Crystal & Case & Theory & Remark & Result \\
\hline
anatase (O2Ti) & Mg_Ti-V_O, charge 0, atom: Ti with 5 O at 1.77 to 2.01 Å, 2.2 Å from the defect & HSE06 ΔSCF on r2SCAN geometries & such values missed their lab check, which had only other elements & core-level Ti 2p binding-energy shift (relative to the perfect crystal) -0.47 eV \\
TiN(111)–orthorhombic Hf0.5Zr0.5O2–TiN(111) sandwich structure with its oxygen content raised by 5.6 atoms/nm² & Ti atom (bonded to 5 N at 2.05 to 2.16 Å and 1 O at 2.24 Å; bonded to the added O; 2.3 Å into the electrode from the electrode's outer plane that the polarization points towards) at O on N's site (1.1 Å into the electrode from the electrode's outer plane that the polarization points towards) in a stack & LAK ΔSCF on r2SCAN geometries & atoms' shifts narrowly missed their lab check; one small model of the interface; the oxide has a head-to-head domain wall & core-level Ti 2p binding-energy shift (relative to the same atom without the defect) 0.08 eV \\